DFT results

WBaO3 in Pm-3m; HSE06; volume: 13 A^3/atom
FeYB2O6 in R-3; PET-OMat-S (machine-learned potential) (remark: not the ground state; without LO-TO splitting); ω_max(Γ): 1192 cm-1
lead dichloride in P21/m, (100) biaxial strain, ε = +1.5%; PBEsol (remark: without LO-TO splitting); ω_max(Γ): 188 cm-1
Zr2As2S in I4/mmm; PBEsol; volume: 31 A^3/atom
GaAuSSe in R3m; HSE06+D3(BJ); calculated electronic band gap: 0.0 eV
Bi2AlIn in Pmmn, at the lattice parameters of InAlSb2; MACE-MPA-0 (machine-learned potential) (remark: without LO-TO splitting); ω_max(Γ): 234 cm-1
Hf4N4At3Br in Fmm2; r²SCAN+D3(BJ); volume: 24 A^3/atom
Ga2In2STe3 in P3m1, under biaxial strain of +3% in the (0001) plane, other dimensions fixed; TASK; calculated electronic band gap: 1.0 eV
CsIS2O in Cm; r2SCAN; volume: 30 A^3/atom
AuZnBa4 in P4/mmm; AM05 (remark: doubtful: it includes the strain energy of another functional's geometry); E_f: -0.2 eV per atom
Fe4Re in I4/mmm; PET-OMat-S (machine-learned potential); elastic modulus C44: 135.7 GPa; VRH Poisson's ratio: 0.294; longitudinal acoustic velocity (polycrystalline average): 5.378 km/s; speed of sound (shear waves, polycrystal): 2.904 km/s; Debye temperature (elastic): 419.7 K
InAl3N3P in P3m1; HSE06; calculated electronic band gap: 0.0 eV
CdAuNi2 in P4/mmm, +1% [100] uniaxial strain; HSE06; volume: 14 A^3/atom
KO4Cl in I-42m; DD-PBE0; calculated electronic band gap: 11.0 eV [observed: KO4Cl (Pnma): band gap = 6.0 eV (approximate value)]
La2PdAl6 in P-3m1; PET-MAD-S 1.6 (machine-learned potential); arithmetic mean of the Voigt and Reuss shear moduli: 36.87 GPa; E_VRH: 92.71 GPa; elastic modulus C11: 100.6 GPa; elastic modulus C12: 34.84 GPa; elastic modulus C13: 45.64 GPa; elastic modulus C33: 125.7 GPa
CoIrSc2 in Fm-3m; LAK; total magnetic moment per atom: 0.0 μB per atom